{"compound": "CaPdZn2Ge", "space_group": "Imm2", "method": "PBEsol", "density of states within about 0.2 eV of the Fermi level [states/eV per atom]": 0.477}
{"compound": "YRh2B2C", "space_group": "I4/mmm", "system": "(100) surface, 9.4 Å film", "method": "rev-vdW-DF2", "density of states within about 0.2 eV of the Fermi level [states/eV per atom]": 0.311}
{"compound": "hcp Co (0001)", "system": "17.9 Å thick", "method": "HSE06", "remark": "doubtful: the cells may be in different spin or electronic states, so their differences needn't come from the stated change", "density of states within about 0.2 eV of the Fermi level [states/eV per atom]": 0.278, "spin polarisation near the Fermi level [%]": -21.03, "largest spin moment on one atom [μB]": 2.097}
{"compound": "Sc3Se2S2 (110)", "space_group": "C2/m, #12", "system": "7.0 Å thick", "method": "rev-vdW-DF2", "density of states within about 0.2 eV of the Fermi level [states/eV per atom]": 0.374}
{"compound": "Ca2PdCuAl4", "space_group": "Amm2", "system": "(010) surface, 10.4 Å film", "method": "HSE06", "density of states within about 0.2 eV of the Fermi level [states/eV per atom]": 0.399}
{"compound": "Mg2AuAg", "system": "(110) film, about 9 Å thick", "method": "TM", "density of states within about 0.2 eV of the Fermi level [states/eV per atom]": 0.354}
{"compound": "SrIrGe3 (100)", "space_group": "I4mm, #107", "system": "6.7 Å thick", "method": "r2SCAN", "density of states within about 0.2 eV of the Fermi level [states/eV per atom]": 0.533}
{"compound": "UPb2 (100)", "space_group": "Cmmm, #65", "system": "6.7 Å thick", "method": "HSE06", "density of states within about 0.2 eV of the Fermi level [states/eV per atom]": 0.421, "spin polarisation near the Fermi level [%]": -0.96}